formula & space group & case & method & remark & calculated bandgap [eV] & measured \\
\hline
IrRhZn4Si2 & P-6m2 & (11-20) slab, film thickness 6.0 Å & r2SCAN+SOC & - & 0.00 & - \\
In8N2As4BiSb & Cm & - & r²SCAN & - & 0.00 & - \\
Co2Ni & - & (001) film, about 10 Å thick ({100} on the underlying cubic axes) & HSE06 & - & 0.00 & - \\
LaYO2 & R-3m & (11-20) slab, film thickness 13.4 Å & HSE12s & - & 0.00 & - \\
MgAs2 & - & thin film exposing the (001) face, thickness ~8 Å, P replacing the outermost As atoms & HISS & - & 1.80 & - \\
CaIrIn4 & Pmma & (001) surface, 14.9 Å film & PBEsol & - & 0.00 & - \\
MgNi2Al & P4/mmm & (110) slab, film thickness 6.1 Å & HSEsol & - & 0.00 & - \\
Ba3Sr2CaO6 & P-62m & - & PBEsol & - & 2.68 & - \\
Sr2IrN2 & I4/mmm & (001) surface, 6.2 Å film & HSEsol & - & 0.00 & - \\
LuRe2 & P6_3/mmc & - & HSE06 & - & 0.00 & - \\
elemental iron & Fm-3m & - & HSE06 & doubtful & 0.00 & Fe (phase not stated): band gap = 0 eV (a metal, no gap) \\
LaIr2SnSb & P4/nmm & (100) surface, 6.6 Å film & HISS+SOC & - & 0.00 & - \\